intermetallic TiV2Mn3 [P4/mmm, tetragonal] | SevenNet-0 (machine-learned potential) | volume: 12.2 Å³ per atom
potassium indium gallium hydride (K2InGaH4) [Amm2, orthorhombic] | LDA | volume: 17.9 Å³ per atom
intermetallic In2AgZn [Pm, monoclinic] | BEEF-vdW | volume: 23.0 Å³ per atom
ordered HgS0.5Se0.5 [I-42d, tetragonal] | r²SCAN | lattice constant a: 6.057 Å | lattice constant c: 12.10 Å | density: 7.667 g/cm³ | mean distance to the nearest neighbour: 2.597 Å | mean distance from Hg to its 4 nearest neighbours: 2.622 Å
CaMg2AsBi [P3m1] | PET-MAD-S 1.6 (machine-learned potential) | volume: 26.6 Å³ per atom
YVS4 [I41/a] | PBEsol | lowest optical phonon at the zone centre (negative if imaginary): 60.93 cm⁻¹
MgCd3SeTe3 [Cm, monoclinic] | r²SCAN | hole mass (harmonic mean over directions): 0.340 m_e
Zr3NiPdCuAl3 [P-6] | PBEsol | bulk modulus: 142 GPa
MnCo3 [Pm-3m] | PET-OMat-S (machine-learned potential) | lowest optical phonon at the zone centre (negative if imaginary): 223.1 cm⁻¹
In3AlGa2P6 [C2/m] | PET-OMAD-S (machine-learned potential) | volume: 18.3 Å³ per atom
MgPb2SnS4 [P2/m] | SCAN | calculated band gap: 0.00 eV
Zn2SnTe3Se [Cm, monoclinic] | PBEsol | transverse speed of sound in a polycrystal: 1.833 km/s | elastic Debye temperature: 196.8 K
bismuth molybdenum nitride (BiMoN3) [Cmcm, orthorhombic] | HSE06 | volume: 14.5 Å³ per atom
Pb2SnSTe2 [P3m1, trigonal] | PBEsol | shear modulus (Hill average): 27.96 GPa | Young's modulus (Hill average): 70.51 GPa | elastic constant C11: 83.81 GPa | elastic constant C12: 26.96 GPa | elastic constant C13: 37.89 GPa
rubidium oxide (RbO3) [P2_1, monoclinic] | PBEsol | volume: 17.2 Å³ per atom
Sn2HfSiO6 [R3, rhombohedral] | r²SCAN+rVV10 | energy of formation: -2.49 eV per atom
ordered Hf0.75Ti0.25Se2 [P1, triclinic] | SCAN | hole mass (harmonic mean over directions): 0.332 m_e
CuAgSO4 [I-4, tetragonal] | MACE-MPA-0 (machine-learned potential) | volume: 14.3 Å³ per atom
magnesium lanthanum thallium nitride (MgLa2TlN) [P4/mmm, tetragonal] | LDA | density of states within about 0.4 eV of the Fermi level: 0.501 states/eV per atom
Rb2Cs2Zn4As3P [Cm] | HLE16 | mean electron mass: 0.12 electron masses
NaHSe [C2, monoclinic] | HSE06 | calculated smallest direct gap: 3.748 eV
magnesium thallium chloride (MgTlCl3) [Pm-3m, cubic] | DSH | calculated band gap: 6.43 eV
Mg2Zn6S5Se3 [P3m1, trigonal] | PET-OMat-S (machine-learned potential) | mean lattice thermal conductivity at 300 K: 9.098 W/(m K) | lattice thermal conductivity across the c axis at 300 K: 10.52 W/(m K) | lattice thermal conductivity along the c axis at 300 K: 6.247 W/(m K) | mean lattice thermal conductivity at 300 K with a single isotope of each element: 9.458 W/(m K)
MgZn3S3Se [R3m, rhombohedral] | r²SCAN | lowest optical phonon at the zone centre (negative if imaginary): 46.81 cm⁻¹ | mean electronic relative permittivity: 5.181 | long-wavelength refractive index (mean over directions): 2.276 | birefringence (extraordinary less ordinary index): -0.030